First-principles data

Crystal, Symmetry, Case, Theory, Volumetric strain [%]
Hf5ZrN6, P-6m2, at 8 GPa, r²SCAN, -2.652
InAlSb2, R3m, pressurized to 1.5 GPa, GGA-PBE, -3.213
SnSi7, R3, pressurized to 6 GPa, GGA-PBEsol, -6.477
TaNiAl2, I4/mmm, pressurized to 4.5 GPa, GGA-PBEsol, -2.687